{"compound": "AgNi2MgGe2", "space_group": "#31", "method": "PBE", "formation enthalpy [eV atom⁻¹]": -0.2}
{"compound": "fluorite-type CuAl2 (110)", "space_group": "#225", "system": "8.2 Å thick film", "method": "PBE+D3", "remark": "doubtful: it includes the strain energy of another functional's geometry", "surface energy [J/m2]": 1.6}
{"compound": "CoCuAl", "space_group": "F-43m", "system": "(110) surface, 7.8 Å film", "method": "PBE", "surface energy [J/m2]": 0.9}
{"compound": "β-tungsten diphosphide (010)", "system": "16.7 Å thick film", "method": "PBEsol", "surface energy [J/m2]": 1.7}
{"compound": "Al5Ni (100)", "space_group": "#12", "system": "13.3 Å thick film", "method": "LDA", "electron work function [eV]": 4.2}
{"compound": "GeSb2STe3", "space_group": "#160", "method": "r2SCAN+rVV10", "formation enthalpy [eV atom⁻¹]": -0.2}
{"compound": "NaK2Cl3", "space_group": "#164", "system": "neutral missing Cl atom (next to 3 K and 3 Na), biaxial ε_∥ = -1.2% in (0001) ({111} in cubic indices), 24 atoms/cell", "method": "PBE+D3(BJ)", "total magnetic moment per cell [Bohr magnetons]": 0.933, "maximum atom-resolved spin moment [Bohr magnetons]": 0.011}
{"compound": "AlAg", "system": "(11-20) slab, approximately 9 Å thick, with Sn on the outermost Al sites", "method": "PBE", "electron work function [eV]": 4.0}